First-principles data

BiBr48Sb15 [Cm, #8] by HSE06+D3 -> calculated E_g^SOC 3.33 eV, theoretical density 4.77 g/cm3, formation energy ΔE_cp relative to the most competing phases 10 meV per atom